Simulation summary

## Ca–Ca pair (neutral atoms, isolated), different orbitals for different spins, lowest state found
scalar-relativistic r2SCAN results
expectation value of the S² operator with the atoms 1.8 Å apart: 2.02
expectation value of the S² operator with the atoms 2 Å apart: 2.05
expectation value of the S² operator with the atoms 2.2 Å apart: 2.09
expectation value of the S² operator with the atoms 2.4 Å apart: 2.13
expectation value of the S² operator with the atoms 2.6 Å apart: 2.15
expectation value of the S² operator with the atoms 2.8 Å apart: 1.15